Calculated properties

hydroxylated (-111) surface of monoclinic HfO2 with 2.3 terminal and 2.3 bridging OH groups per nm², O atom (bonded to C; O-C 1.15 Å) of intact adsorbed Cr(CO)6, coverage 0.76 per nm² | HSE06 ΔSCF on r²SCAN+rVV10 geometries (remark: its lab check passed, but had no case like this; a bond of the surface opens) | EB(O 1s) (adsorbate-free surface E_vac = 0, calibrated to one experimental line): 538.07 eV | O 1s relative binding energy (substrate line set to zero): 2.87 eV
hydroxylated hexagonal La2O3(0001) surface at a coverage of 10.0 OH nm⁻², surface O atom (bonded to 2 La, and to Ta of the adsorbate; 0.2 Å above the adsorbate-free surface's top heavy atom) beside the adsorbed product of the step O-H* + TaCl5 → O-TaCl4* + HCl, coverage 0.83 per nm² | PBEsol ΔSCF on r²SCAN+rVV10 geometries (remark: its lab check passed, but had no case like this; one of several forms of this termination; the surface is metastable, as it has a lower form; the product may have lower forms; a little less sure, as it converged slowly) | EB(O 1s) (adsorbate-free surface E_vac = 0, calibrated to one experimental line): 535.74 eV
amorphous Al2O3 with 7.2 OH per nm², O atom (in a molecule with no bond to the surface; bonded to C; one of 3 alike) of intact adsorbed tricarbonyl(2,3-dimethylbutadiene)ruthenium, coverage 0.90 per nm² | HSE06 ΔSCF on r²SCAN+rVV10 geometries (remark: its lab check passed, but had no case like this; one small patch, and a learned potential made the glass; the surface is metastable, as it has a lower form) | EB(O 1s) (adsorbate-free surface E_vac = 0, calibrated to one experimental line): 539.11 eV | O 1s relative binding energy (substrate line set to zero): 3.12 eV
hydroxylated w-ZnO(0001) with a bridging OH coverage of 5.6 nm⁻², surface O atom (bonded to Zn, and to Sn of the adsorbate; accepting an H bond from O; 0.5 Å above the adsorbate-free surface's top heavy atom) beside the adsorbed product of the step O-Sn(iPr)(NMe2)2* + H2O → O-Sn(iPr)(NMe2)(OH)* + HNMe2 (earlier: Sn(iPr)(NMe2)3 binds at O-H and loses NMe2 as HNMe2), coverage 0.92 per nm² | r²SCAN ΔSCF on r²SCAN+rVV10 geometries (remark: its lab check passed, but had no case like this; the slab has an unscreened polarization field; the slab's own field lowers the top's lines by roughly 0.2 eV against the substrate's; the product may have lower forms) | EB(O 1s) (adsorbate-free surface E_vac = 0, calibrated to one experimental line): 532.16 eV | O 1s relative binding energy (substrate line set to zero): -1.11 eV | initial-state part of BE(O 1s) − BE(substrate O 1s): -1.18 eV
silanol-terminated α-quartz SiO2(0001) slab (geminal SiOH: 9.7 nm⁻²), surface O atom (bonded to H and Si, and to In of the adsorbate; donating an H bond to O; 0.2 Å below the adsorbate-free surface's top heavy atom) beside intact adsorbed InCl3, coverage 0.70 per nm² | r²SCAN ΔSCF on r²SCAN+rVV10 geometries (remark: its lab check passed, but had no case like this) | EB(O 1s) (adsorbate-free surface E_vac = 0, calibrated to one experimental line): 538.79 eV | O 1s relative binding energy (substrate line set to zero): 0.79 eV | initial-state part of BE(O 1s) − BE(substrate O 1s): 0.88 eV | screening component of the substrate-referenced oxygen 1s binding-energy shift: -0.09 eV
fluorinated anatase TiO2(101), with 5.2 terminal F and 5.2 bridging F per nm², O atom (bonded to C, and to Ti of the surface) of intact adsorbed acetic acid, coverage 0.86 per nm² | PBEsol ΔSCF on r²SCAN+rVV10 geometries (remark: its lab check passed, but had no case like this) | EB(O 1s) (adsorbate-free surface E_vac = 0, calibrated to one experimental line): 538.98 eV | O 1s relative binding energy (substrate line set to zero): 1.73 eV